Calculated properties

We ran r2SCAN and r2SCAN+rVV10 on BaAgP (P63/mmc, #194) and found that its highest polar longitudinal frequency is 261 cm-1.

We ran r2SCAN meta-GGA on Sm3AgSiS7 (P63, #173) and found that its highest polar longitudinal frequency is 569 cm-1.

We ran r2SCAN+U and HSE06 on CaCrO(AsO4) (C2/c, #15) and found that its highest polar longitudinal frequency is 887 cm-1.

When Mn(BH4)2 (P-4n2, #118) is calculated with r2SCAN and HSE06, the highest polar longitudinal frequency is 2421 cm-1.

We ran r2SCAN and r2SCAN+rVV10 on Ba4TeSe3 (Pmmm, #47) and found that its highest polar longitudinal frequency is 169 cm-1.

We ran r2SCAN meta-GGA on BaTiN2 (P4/nmm) and found that its highest polar longitudinal frequency is 820 cm-1.

We ran r2SCAN meta-GGA on IrAsP (P21/c, #14) and found that its highest polar longitudinal frequency is 462 cm-1.

When Cs2SO4 (Pnma) is calculated with r2SCAN meta-GGA, the highest polar longitudinal frequency is 1152 cm-1.

When LiNbO3-type FeScO3 is calculated with r2SCAN+U and HSE06, the highest polar longitudinal frequency is 713 cm-1.

When SrCuN (Pnma, #62) is calculated with r2SCAN meta-GGA, the highest polar longitudinal frequency is 769 cm-1.

When BaSiAs2 (I-42d) is calculated with r2SCAN and r2SCAN+rVV10, the highest polar longitudinal frequency is 408 cm-1.

When MnHfSb2O8 (Cmmm, #65) is calculated with r2SCAN+U and HSE06, the highest polar longitudinal frequency is 826 cm-1.

We ran r2SCAN and HSE06 on YAg2O4 (C2/c, #15) and found that its highest polar longitudinal frequency is 621 cm-1.

We ran r2SCAN meta-GGA on CuCdGaS3 (Cm) and found that its highest polar longitudinal frequency is 389 cm-1.

When MnCr2TiO6 (R3) is calculated with r2SCAN+U and HSE06, the highest polar longitudinal frequency is 747 cm-1.

When SrSnS2 (P21/c, #14) is calculated with r2SCAN and r2SCAN+rVV10, the highest polar longitudinal frequency is 298 cm-1.